Computed values

[HSE06 + spin-orbit coupling] monoclinic ordered Sr0.5Ca0.5SnTe2 in P2/m, electrons in the conduction band: maximum PF/τ at 300 K = 8.8 ×10¹⁰ W/(m K² s), maximum PF/τ at 600 K = 27 ×10¹⁰ W/(m K² s), maximum PF/τ at 900 K = 53 ×10¹⁰ W/(m K² s)
[r2SCAN + spin-orbit coupling] orthorhombic HfS2O8 in Pnma, electrons in the conduction band: maximum PF/τ at 300 K = 15 ×10¹⁰ W/(m K² s), maximum PF/τ at 600 K = 24 ×10¹⁰ W/(m K² s), maximum PF/τ at 900 K = 27 ×10¹⁰ W/(m K² s)
[r2SCAN + spin-orbit coupling] tetragonal ordered Cd0.8Zn0.2O in I4, electrons in the conduction band (remark: The undoped crystal's own electrons and holes change the coefficient by 10 μV/K or more up to 10¹⁸ per cm³ at 300 K, up to 10¹⁹ at 600 K and up to 10¹⁹ at 900 K, and the second set's often at heavier doping and lower temperature too. Those values hang on the gap, and on giving electrons and holes the same relaxation time. r2SCAN usually makes a gap too narrow. HSE06 gives these bands a gap of 1.05 eV): maximum PF/τ at 300 K = 1.6 ×10¹⁰ W/(m K² s), maximum PF/τ at 600 K = 4.0 ×10¹⁰ W/(m K² s), maximum PF/τ at 900 K = 6.8 ×10¹⁰ W/(m K² s)
[HSE06] trigonal NdLi3Sb2 in P-3m1, p-type transport: maximum PF/τ at 300 K = 5.1 ×10¹⁰ W/(m K² s), maximum PF/τ at 600 K = 19 ×10¹⁰ W/(m K² s), maximum PF/τ at 900 K = 39 ×10¹⁰ W/(m K² s)
[HSE06 + spin-orbit coupling] monoclinic GaLa2N3 in C2/c, electrons in the conduction band: maximum PF/τ at 300 K = 7.8 ×10¹⁰ W/(m K² s), maximum PF/τ at 600 K = 23 ×10¹⁰ W/(m K² s), maximum PF/τ at 900 K = 39 ×10¹⁰ W/(m K² s)
[HSE06 + spin-orbit coupling] tetragonal SnBeAg2S4 in I-42m, electrons in the conduction band: maximum PF/τ at 300 K = 4.7 ×10¹⁰ W/(m K² s), maximum PF/τ at 600 K = 14 ×10¹⁰ W/(m K² s), maximum PF/τ at 900 K = 27 ×10¹⁰ W/(m K² s)
[r2SCAN + spin-orbit coupling] chalcopyrite GaCuS2 in I-42d, electrons in the conduction band: peak τ-scaled power factor σS²/τ at 900 K under the constraint abs(S) ≥ 100 μV K⁻¹ = 8.0 ×10¹⁰ W/(m K² s)
[HSE06 + spin-orbit coupling] orthorhombic ZrY2O5 in Pnma, p-type transport: maximum PF/τ at 300 K = 9.7 ×10¹⁰ W/(m K² s), maximum PF/τ at 600 K = 24 ×10¹⁰ W/(m K² s), maximum PF/τ at 900 K = 30 ×10¹⁰ W/(m K² s)
[r2SCAN + spin-orbit coupling] triclinic NbCaO4 in P-1, p-type transport (remark: The holes are so heavy that they may hop rather than move in bands, which the calculation assumes): maximum PF/τ at 300 K = 14 ×10¹⁰ W/(m K² s), maximum PF/τ at 600 K = 11 ×10¹⁰ W/(m K² s), maximum PF/τ at 900 K = 7.9 ×10¹⁰ W/(m K² s)
[HSE06 + spin-orbit coupling] rhombohedral TaCu3Te3Se in R3m, p-type transport: maximum PF/τ at 300 K = 5.0 ×10¹⁰ W/(m K² s), maximum PF/τ at 600 K = 17 ×10¹⁰ W/(m K² s), maximum PF/τ at 900 K = 29 ×10¹⁰ W/(m K² s)
[r2SCAN + spin-orbit coupling] monoclinic Sn3GeO5 in P21, p-type transport: maximum PF/τ at 300 K = 4.0 ×10¹⁰ W/(m K² s), maximum PF/τ at 600 K = 13 ×10¹⁰ W/(m K² s), maximum PF/τ at 900 K = 21 ×10¹⁰ W/(m K² s)
[r2SCAN + spin-orbit coupling] NiGeS3 in C2/m, electrons (remark: The undoped crystal's own electrons and holes change the coefficient by 10 μV/K or more up to 10¹⁸ per cm³ at 900 K, and the second set's often at heavier doping and lower temperature too. Those values hang on the gap, and on giving electrons and holes the same relaxation time. r2SCAN usually makes a gap too narrow): peak τ-scaled power factor σS²/τ at 300 K under the constraint abs(S) ≥ 100 μV K⁻¹ = 9.6 ×10¹⁰ W/(m K² s)
[r2SCAN + spin-orbit coupling] triclinic PbSbF7 in P-1, p-type transport (remark: The holes are so heavy that they may hop rather than move in bands, which the calculation assumes): maximum PF/τ at 300 K = 5.5 ×10¹⁰ W/(m K² s), maximum PF/τ at 600 K = 8.3 ×10¹⁰ W/(m K² s), maximum PF/τ at 900 K = 12 ×10¹⁰ W/(m K² s)
[HSE06 + spin-orbit coupling] Rh2WO6 in P42/mnm, holes: maximum PF/τ at 300 K = 22 ×10¹⁰ W/(m K² s), maximum PF/τ at 600 K = 35 ×10¹⁰ W/(m K² s), maximum PF/τ at 900 K = 38 ×10¹⁰ W/(m K² s)
[r2SCAN + spin-orbit coupling] tetragonal Ti2La2O5S2 in I4/mmm, p-type transport (remark: The undoped crystal's own electrons and holes change the coefficient by 10 μV/K or more up to 10¹⁸ per cm³ at 900 K, and the second set's often at heavier doping and lower temperature too. Those values hang on the gap, and on giving electrons and holes the same relaxation time. r2SCAN usually makes a gap too narrow. HSE06 gives these bands a gap of 1.98 eV): maximum PF/τ at 300 K = 4.8 ×10¹⁰ W/(m K² s), maximum PF/τ at 600 K = 20 ×10¹⁰ W/(m K² s), maximum PF/τ at 900 K = 41 ×10¹⁰ W/(m K² s)
[HSE06 + spin-orbit coupling] hexagonal Sr2NO6H3 in P-62m, p-type transport (remark: The holes are so heavy that they may hop rather than move in bands, which the calculation assumes): maximum PF/τ at 300 K = 16 ×10¹⁰ W/(m K² s), maximum PF/τ at 600 K = 27 ×10¹⁰ W/(m K² s), maximum PF/τ at 900 K = 33 ×10¹⁰ W/(m K² s)